First-principles data

[r2SCAN ΔSCF on r2SCAN+rVV10 geometries] amorphous SiO₂ with a surface fluorine density of 4.1 nm⁻², O atom (in C4H12HfO4; bonded to C and Hf; one of 3 alike) of reacted Hf(OMe)4 (split into C3H9HfO3 (on O) and CH3O (on Si)), at a coverage of 0.69/nm² (remark: its lab check passed, but had no case like this; one small patch, and a learned potential made the glass; the surface is metastable, as it has a lower form; other products may be lower): O 1s binding energy (referenced to the vacuum level of the adsorbate-free surface, calibrated to one measured line) = 536.88 eV, O 1s core-level shift with respect to the substrate line = -1.93 eV, initial-state contribution to the O 1s core-level shift relative to the substrate peak = -1.31 eV, relaxation contribution to the O 1s chemical shift with respect to the substrate peak = -0.62 eV
[HSE06 ΔSCF on r2SCAN+rVV10 geometries] hydroxylated m-HfO₂(1̄11) slab with 2.3 singly coordinated and 2.3 bridge-bonded OH groups per nm² of surface, surface O atom (bonded to H and 2 Hf, and to Hf of the adsorbate; 0.5 Å below the adsorbate-free surface's top heavy atom) beside reacted HfI4 (split into HfI3 (on Hf and O) and I (on Hf)), at a coverage of 0.76/nm² (remark: its lab check passed, but had no case like this; other products may be lower): O 1s binding energy (referenced to the vacuum level of the adsorbate-free surface, calibrated to one measured line) = 537.45 eV, O 1s core-level shift with respect to the substrate line = 2.25 eV
[HSE06 ΔSCF on r2SCAN+rVV10 geometries] am-Al₂O₃ with a surface OH concentration of 7.2 per nm², surface O atom (bonded to 3 Al, and to Hf of the adsorbate; 1.7 Å below the adsorbate-free surface's top heavy atom) beside intact adsorbed HfBr4, at a coverage of 0.90/nm² (remark: its lab check passed, but had no case like this; one small patch, and a learned potential made the glass; the surface is metastable, as it has a lower form; a bond of the surface opens): O 1s binding energy (referenced to the vacuum level of the adsorbate-free surface, calibrated to one measured line) = 535.91 eV, O 1s core-level shift with respect to the substrate line = -0.08 eV